[HSE06] orthorhombic CdTl₂Br₂Cl₂ (Ama2): computed E_g^dir = 3.76 eV
[HSEsol] orthorhombic ordered Mg₀.₂₅Cd₀.₇₅Te (Amm2): computed E_g^dir = 1.83 eV, computed energy gap including spin-orbit interaction = 1.54 eV, D_calc = 5.34 g cm⁻³, energy relative to competing phases = 2 meV per atom
[HSE06] Ce3GeO8 (I-42m): computed E_g^dir = 3.41 eV, computed energy gap including spin-orbit interaction = 3.26 eV
[r2SCAN+rVV10] CeAg3Te3 (R-3): computed E_g^dir = 0.97 eV
[r2SCAN+rVV10] triclinic SbTe₂F₆ (P1̄): computed E_g^dir = 1.58 eV
[HSE06] monoclinic tricalcium magnesium disilicate (P2₁/c): computed E_g^dir = 6.85 eV
[HSE06+D3] monoclinic Zn₂CdTe₃ (Cc): computed E_g^dir = 2.13 eV, computed energy gap including spin-orbit interaction = 1.83 eV, D_calc = 5.90 g cm⁻³, energy relative to competing phases = 6 meV per atom
[HSE06] trigonal AgHoSeS (P3m1) (remark: 4f levels left out): computed E_g^dir = 2.94 eV
[r2SCANh] triclinic ordered Mg₀.₅₆₂₅Cd₀.₄₃₇₅O (P1̄), spin polarisation off: computed E_g^dir = 3.51 eV, D_calc = 6.01 g cm⁻³
[HSE06] tetragonal ZnK₃H₅ (I4/mcm): computed E_g^dir = 4.85 eV
[HSE06] monoclinic TiCaGeO₅ (C2/c): computed E_g^dir = 4.52 eV, computed energy gap including spin-orbit interaction = 4.47 eV
[HSE06] monoclinic Ti₂Si₂O₇ (C2/m): computed E_g^dir = 3.20 eV
[r2SCANh] rhombohedral Bi2Te3 (R-3m): computed E_g^dir = 1.27 eV, D_calc = 7.33 g cm⁻³, energy relative to competing phases = -62 meV per atom [measured: smallest direct gap = 0.18 eV, density = 7.7 g/cm³ (tetradymite)]
[HSE06] orthorhombic SnAg₂BaS₄ (I222): computed E_g^dir = 2.10 eV, D_calc = 4.86 g cm⁻³, energy relative to competing phases = -48 meV per atom [measured: density = 4.99 g/cm³ (orthorhombic, single crystal, X-ray density)]
[HSE06] tetragonal ZnPrSbO (P4/nmm) (remark: 4f levels left out): computed E_g^dir = 0.75 eV
[HSE06] orthorhombic Sn₂Al₁₀O₁₉ (Cmc2₁): computed E_g^dir = 3.50 eV, computed energy gap including spin-orbit interaction = 3.44 eV, D_calc = 3.72 g cm⁻³, energy relative to competing phases = 100 meV per atom